Computed values

According to r2SCAN+rVV10, Cs2NpO2Cl4 (space group C2/m) has a spacing between the uppermost valence band and the next one of like spin of 0.80 eV and a separation of the valence-band edges of the two spin channels of 0.71 eV.
At the r2SCAN+U level, ZnNiF5 (space group C2/c) shows a spacing between the uppermost valence band and the next one of like spin of 0.00 eV.
At the r²SCAN level, CuMnGaS4 (space group P4122) shows a spacing between the uppermost valence band and the next one of like spin of 0.00 eV.
According to r2SCAN+rVV10, C22H30N12NiO8 (space group P-1) has a spacing between the uppermost valence band and the next one of like spin of 0.76 eV and a separation of the valence-band edges of the two spin channels of 0.56 eV.
According to r2SCAN+U, Li2Mn(SO4)2 (lithium manganese sulfate) (space group P21/c) has a spacing between the uppermost valence band and the next one of like spin of 0.13 eV.
At the r2SCAN+rVV10 level, NiAu2(NH3)2(CN)4 (space group C2/c) shows a spacing between the uppermost valence band and the next one of like spin of 0.63 eV.
At the r²SCAN level, K4IrO5 (space group I4) shows a spacing between the uppermost valence band and the next one of like spin of 0.00 eV.
At the r²SCAN level, Li4CuWO6 (space group C2) shows a spacing between the uppermost valence band and the next one of like spin of 0.51 eV.